Simulation summary

Within r2SCAN+rVV10, the reaction O-H* + Ru(tmm)(CO)3 → O-Ru(CO)3(tmm·H)* (Ru(tmm)(CO)3 = tricarbonyl(trimethylenemethane)ruthenium) at a full inhibitor layer of (dimethylamino)trimethylsilane (bound by SiMe3(NMe2) + H* → SiC3H9* + C2H7N; 2.8 per nm²), less one molecule per cell, on amorphous SiO2 surface bearing 4.1 OH groups per nm² (1.45 nm² cell) (remark: one patch of a glass that a learned potential made; the slab has a lower form) is found to have a d_TS(H–C), reacting atoms of 1.22 Å, a d_TS(Ru–O), reacting atoms of 3.10 Å, a d_TS(O–H), reacting atoms of 1.60 Å and a d_TS(Ru–C), reacting atoms of 2.54 Å.
The reaction N-H* + Ru(EtCp)2 → N-Ru(EtCp)* + EtCpH (Ru(EtCp)2 = bis(ethylcyclopentadienyl)ruthenium) at a full inhibitor layer of butyltrihydroxysilane (bound by Si(nBu)(OH)3 + NH2* → SiC4H11O3* + NH3; 3.4 per nm²), less one molecule per cell, on amorphous Si3N4 with 4.3 NH2 and 4.3 NH per nm² (1.16 nm² cell) was studied in r2SCAN+rVV10 (remark: an unconfirmed saddle; one patch of a glass that a learned potential made; the reference layer relaxed to a lower form; the slab has a lower form), where its d_TS(H–C), reacting atoms equals 1.31 Å, its d_TS(Ru–N), reacting atoms equals 2.24 Å, its d_TS(N–H), reacting atoms equals 1.40 Å, its d(Ru–C)_TS, shortest of 5 reacting pairs equals 2.18 Å and its transition-state Ru···C separation, maximum of 5 reacting pairs equals 2.93 Å.